lithium triborate (100)/copper gallium sulfide (110) | r2SCAN+rVV10 with HSE06 band edges | valence band lineup (LiB3O5 measured from CuGaS2): -4.16 eV | conduction band lineup (LiB3O5 measured from CuGaS2): 2.07 eV
cadmium chloride (0001)/barium selenide (100) | r2SCAN+rVV10 with HSE06 band edges | valence band lineup (CdCl2 measured from BaSe): -4.02 eV | conduction band lineup (CdCl2 measured from BaSe): -1.82 eV
rubidium auride oxide (100)/rubidium fluoride (100) | r2SCAN+rVV10 with HSE06 band edges | valence band lineup (Rb3AuO measured from RbF): 4.69 eV | conduction band lineup (Rb3AuO measured from RbF): -2.07 eV
P-43m Cu3VSe4(110) on P63/m Si3N4(10-10) | r2SCAN+rVV10 with HSE06 band edges | valence band lineup (Cu3VSe4 measured from Si3N4): 1.30 eV | conduction band lineup (Cu3VSe4 measured from Si3N4): -2.80 eV